DFT results

compound & system & functional & remark & core-level C 1s binding energy (from the vacuum level of the adsorbate-free surface, calibrated to one measured line) [eV] \\
\hline
SiO2(101) (α-cristobalite, single SiOH: 4.9 nm⁻²) & C atom (in C6H16NSi; bonded to 2 H, N and C; one of 2 alike) of the adsorbed product of the step O-H* + SiMe3(NEt2) → O-SiMe2(NEt2)* + CH4, adsorbed at an areal density of 0.61/nm² & r²SCAN ΔSCF on r²SCAN+rVV10 geometries & its lab check passed, but had no case like this; the product may have lower forms & 291.16 \\